First-principles data

Calculations on PdSiS in Pca21 with r2SCAN shifted to the HSE06 gap yield a refractive index in the long-wavelength limit of 4.08, an electronic contribution to the dielectric constant of 16.6, an index of refraction n for 589 nm light of 5.13, a static electronic birefringence of 0.127, a Δn(589 nm) of 0.716 and an optical absorption edge at 1 μm⁻¹ (direct transitions only) of 1.28 eV. With r²SCAN, we obtain for LaFe8Si5 in I4/mcm an on-site magnetic moment m_La of -0.17 μB. With HSE, we obtain for Sn2Bi2Po5 in P-3m1 a theoretical bandgap of 0.08 eV. With r2SCAN+rVV10, we obtain for Cs4Ag2SbP in Amm2 a formation enthalpy of -0.47 eV/atom.